Calculated properties

- amorphous Si3N4 film surface with NH2 and NH site densities of 4.3 and 4.3 nm⁻², respectively, reaction [C6H5O]* + MoCl5 → Cl* + [C6H5O]MoCl4 at a full inhibitor layer of phenol (bound by phenol → C6H5O* + H*; 1.7 per nm²), less one molecule per cell,, surface cell area 1.16 nm²: r2SCAN+rVV10 (remark: not checked against measurements; from a constrained structure, not a true saddle; its edge-sharing tetrahedra may be unusually reactive; one patch of a glass that a learned potential made; the slab has a lower form) transition-state energy (relative to the separated reactants) 0.90 eV
- bare W(110), reaction HfCp2Cl2 → C10H9Cl2Hf* + H* (by C-H scission; HfCp2Cl2 = dichlorobis(cyclopentadienyl)hafnium) at a full inhibitor layer of butanethiol (bound by BuSH → C4H9S* + ½ H2; 6.1 per nm²), less one molecule per cell,, 1.48 nm² cell: optB88-vdW//r2SCAN+rVV10 (remark: not checked against measurements; the inhibitors move aside, over an unknown barrier; the reference layer relaxed to a lower form) transition-state energy (relative to the separated reactants) 2.08 eV, activation barrier (from the adsorbed state) 2.91 eV, shift of the transition-state energy by the inhibitor (inhibited less uninhibited surface, each at its best site) 3.62 eV, reaction energy (from the separated reactants to the adsorbed products) 1.46 eV
- Mo(110)-(2×1)-O (0.5 ML, threefold hollow sites), reaction [C4H9S]* + Hf(NMe2)4 → NMe2* + [C4H9S]Hf(NMe2)3 (Hf(NMe2)4 = tetrakis(dimethylamido)hafnium) at a full inhibitor layer of butanethiol (bound by BuSH → C4H9S* + ½ H2; 5.0 per nm²), surface cell area 1.82 nm²: optB88-vdW//r2SCAN+rVV10 (remark: not checked against measurements; from a constrained structure, not a true saddle) transition-state energy (relative to the separated reactants) 2.47 eV, activation barrier (from the adsorbed state) 3.42 eV
- bare Co(0001) slab, reaction HfCp2Cl2 → Hf(C5H5)2Cl* + Cl* (HfCp2Cl2 = dichlorobis(cyclopentadienyl)hafnium), surface cell area 0.84 nm²: optB88-vdW//r2SCAN+rVV10 (remark: r2SCAN+rVV10 missed its lab check on barriers; a higher saddle may lie on the way; crowded by its periodic images) transition-state energy (relative to the separated reactants) -1.47 eV